{"compound": "Ge3 Na1 P3", "space_group": "Pmc21", "system": "-3% equibiaxial strain in (001)", "method": "GGA-PBE", "longest distance from P to its first shell of neighbours [Å]": 2.398, "strain normal to the (001) plane [%]": 2.771}
{"compound": "orthorhombic MnP", "method": "GGA-PBE", "longest distance from P to its first shell of neighbours [Å]": 2.626}
{"compound": "beta-CrPO4", "space_group": "Cmcm", "system": "+3% biaxial strain in the (001) plane", "method": "r²SCAN", "remark": "not the ground state", "longest distance from P to its first shell of neighbours [Å]": 1.593, "strain normal to the (001) plane [%]": -2.290}
{"compound": "Al1 Ga1 In4 P6", "space_group": "Pm", "system": "uniaxial strain ε = +1.5% along [100]", "method": "GGA-PBE", "longest distance from P to its first shell of neighbours [Å]": 2.604, "mean transverse strain [%]": -0.378}
{"compound": "Nb1 P2 Ta1", "space_group": "Imm2", "system": "+0.8% equibiaxial strain in (001)", "method": "GGA-PBE", "longest distance from P to its first shell of neighbours [Å]": 2.556, "strain normal to the (001) plane [%]": -0.693}
{"compound": "Hf2 I3 P3", "space_group": "Pm", "system": "+1% equibiaxial strain in (001)", "method": "PBE+D3(BJ)", "longest distance from P to its first shell of neighbours [Å]": 2.216, "strain normal to the (001) plane [%]": -0.697}
{"compound": "As3 Ga5 In1 P3", "space_group": "Cm", "system": "-0.75% equibiaxial strain in (001)", "method": "GGA-PBEsol", "longest distance from P to its first shell of neighbours [Å]": 2.518, "strain normal to the (001) plane [%]": 0.560}
{"compound": "Al1 Ga2 N1 P2", "space_group": "Imm2", "method": "GGA-PBE", "longest distance from P to its first shell of neighbours [Å]": 2.339}
{"compound": "Cl2 P2 Pt1 Zr1", "space_group": "Pm", "system": "uniaxial strain ε = +0.5% along [100]", "method": "PBE+D3(BJ)", "longest distance from P to its first shell of neighbours [Å]": 2.738, "mean transverse strain [%]": -0.256}
{"compound": "Ni2PAs", "space_group": "Amm2", "system": "+4.5% uniaxial strain along [010]", "method": "GGA-PBEsol", "longest distance from P to its first shell of neighbours [Å]": 2.400, "mean transverse strain [%]": -1.509}
{"compound": "Au2 P2 Pb1", "space_group": "Cmcm", "system": "-0.75% equibiaxial strain in (010)", "method": "GGA-PBE", "longest distance from P to its first shell of neighbours [Å]": 2.374, "strain normal to the (010) plane [%]": 0.382}
{"compound": "P1 Se3 Sn1", "space_group": "P21/c", "system": "uniaxial strain ε = -3% along [100]", "method": "GGA-PBE", "longest distance from P to its first shell of neighbours [Å]": 2.256, "mean transverse strain [%]": 0.941}